{"compound": "hexagonal ordered Sc₀.₈₇₅Ga₀.₁₂₅N", "space_group": "P6̄m2", "method": "DFT (PBEsol)", "mean electron mass [electron masses]": 0.48}